## cubic aluminum antimonide, [110]–[001] shear strain: +0.75%
r2SCAN meta-GGA results
E(ε) − E(0): 0.213 meV atom⁻¹
tangential stress: 0.310 GPa